Computed values

We ran LDA on SnSSe over HfSe2 (S, Sn and Se planes from the bottom up) at the AbC AbC/AbC BcA midpoint stacking (sites lettered from the bottom, anions in capitals, strained to a common lattice) (remark: not checked against measurements; rough, as the gap is nearly or fully closed) and found that its energy relative to AbC AbC stacking is 34.76 meV per unit cell, its interlayer spacing between the facing atomic planes is 2.962 Å and its electrostatic potential step (vacuum above minus below) is 190.9 mV.